| compound | symmetry | method | colour CIELAB (L*) | colour CIELAB (a*) | colour CIELAB (b*) | colour CIELAB (C*) |
|---|---|---|---|---|---|---|
| YAg8 | I4/mmm | r2SCAN meta-GGA | 89 | -3 | 16 | 16 |
| SrNiSnAs | Cmcm | r2SCAN meta-GGA | 75 | -2 | 7 | 7 |
| La2PdPt2 | Immm | r2SCAN meta-GGA | 73 | -1 | 1 | 1 |
| La2Mg4NiRh | Amm2 | r2SCAN meta-GGA | 81 | -1 | 2 | 2 |
| SrAu | Pnma | r2SCAN meta-GGA | 76 | 11 | 16 | 20 |
| Sc2Pt6B | R-3m | r2SCAN meta-GGA | 80 | 1 | 0.00 | 1 |
| HfZr3Ru4 | R-3m | r2SCAN meta-GGA | 76 | 2 | 3 | 3 |
| BaMg2Si2 | P21/m | r2SCAN meta-GGA | 74 | -1 | -5 | 5 |
| Rh5SnSi | P4/mmm | r2SCAN meta-GGA | 81 | 4 | -2 | 5 |
| Ca4PdAg3 | Pmm2 | r2SCAN meta-GGA | 85 | 0.00 | 5 | 5 |
| Y6InAl | P4/mmm | r2SCAN meta-GGA | 79 | 3 | 12 | 13 |
| In5Ga4Sn2 | C2/m | r2SCAN meta-GGA | 93 | 0.00 | 0.00 | 0.00 |